First-principles data

When a substrate-free layer, 0.67 nm thick, parallel to the (110) plane of W (Im-3m, No. 229) (3 layers of atoms, upper face decorated with ordered fluorine adatoms (7 nm⁻²), J ∥ [1-1-1], T = 300 K) is calculated with r²SCAN (remark: not checked against measurements), the width-normalized ballistic conductance is 8.20 G₀/nm, the ballistic conductance per unit cross-sectional area is 0.944 ×10¹⁵ S/m², the ballistic conductance per area normalized to the bulk value is 1.13, the bulk-normalized conductivity (CRTA, same τ as bulk) is 0.692 and the ballistic conductance normalised by that of the bare film for the same transport direction is 0.703.

When wurtzite AlN with Ca on 8.33% of the cation sites and Si on 8.33% of the cation sites ((0001) film at +2% biaxial strain, one quasi-random Al40Ca4Si4N48 cell) is calculated with PBEsol (remark: the same calculation in r2SCAN+rVV10 missed its lab check), the εxx^∞ (x ⊥ c) is 4.79 and the ε∞ parallel to c is 4.96.

We ran rev-vdW-DF2 on the band of the antisymmetric C-H stretch of CH3 bonded to Si (6 modes per cell) at the reacting site after the step O-H* + SiMe3(NMe2) → O-SiMe3* + HNMe2 on hydroxylated monoclinic HfO2(001) slab carrying 7.6 bridging OH groups per square nanometer (simulation cell of 1.1 nm²) (remark: the product may have lower forms) and found that its average length of the bonds undergoing the stretching vibration is 1.103 Å.

When a single N-for-O substitution in an amorphous oxide with cation composition In:Ga:Zn = 2:3:1 (original O-site coordination: 1 Ga + 3 In at 1.98, 2.14, 2.20 and 2.28 Å, respectively) is calculated with r²SCAN (remark: a learned potential made the glass; not checked against measurements, and a related check on crystals missed; a single hole may be bound too weakly; one site in one model), the effective U of the defect is -0.79 eV.